Computed values

Compound	System	Method	Remark	Atomic s spin population ρ<sub>s</sub> in the PAW sphere [electrons]	p-projected spin density integrated over the atomic PAW sphere [electrons]	Atomic d spin population ρ<sub>d</sub> within the PAW radius [electrons]
amorphous InGaZnO4 of low density (5.53 g/cm³)	In atom (neighbours O at 2.09, 2.17, 2.20, 2.23 and 2.56 Å; nearest metal Ga at 2.95 Å; 1.97 Å from the defect) at an O vacancy (charge +1; the missing O was bonded to 2 In and 1 Ga; nearest metals In at 2.0 Å, Ga at 2.0 Å, In at 2.7 Å, Ga at 2.9 Å and Zn at 3.3 Å)	HSE06 on r²SCAN geometries	a learned potential made the glass; this form is never the stable one in HSE06	0.058	0.059	0.014